r2SCAN run on K2MgGeS4 in #121 finished: volume = 23.9 Å³ per atom
PBEsol run on WTiSi3C5 in #156 finished: volume = 11.3 Å³ per atom